DFT results

low-density amorphous InGaZnO₄ (5.53 g/cm³), Zn atom (neighbours O at 1.90, 1.94, 2.03 and 2.09 Å; nearest metal In at 2.92 Å; 4.38 Å from the defect) at an O vacancy holding one H (charge 0; as H on metal; the missing O was bonded to 2 In, 1 Ga and 1 Zn; nearest metals Zn at 1.6 Å, In at 2.1 Å, In at 2.7 Å, Ga at 3.2 Å and Zn at 3.5 Å) by LAK on r2SCAN geometries (remark: a learned potential made the glass; this form is never the stable one in HSE06) => net s spin on the atom (in its PAW sphere) 0.001 electrons, net p spin on the atom (in its PAW sphere) 0.001 electrons, net d spin on the atom (in its PAW sphere) 0.002 electrons